Simulation summary

lanthanum ruthenium zinc boride (LaRuZnB2) in I-4m2 by PET-OMat-S (machine-learned potential) -> lowest q = 0 optical phonon frequency ν_opt (minus sign if imaginary) 91.73 cm-1
ordered Hg0.75Zn0.25Te in Pm by Stillinger-Weber (force field) -> lowest q = 0 optical phonon frequency ν_opt (minus sign if imaginary) 39.25 cm-1
Al3As2Sb in I-4m2, +2.25% biaxial strain in the (110) plane by DFT-r2SCAN -> lowest q = 0 optical phonon frequency ν_opt (minus sign if imaginary) 77.90 cm-1, directionally averaged lattice thermal conductivity κL at 300 K 45.10 W m⁻¹ K⁻¹, in-plane (⊥ c) lattice thermal conductivity at 300 K 51.49 W m⁻¹ K⁻¹, average lattice thermal conductivity of the isotopically pure crystal at 300 K 46.15 W m⁻¹ K⁻¹
intermetallic TaGa in Cmcm by DFT-PBEsol -> lowest q = 0 optical phonon frequency ν_opt (minus sign if imaginary) 78.93 cm-1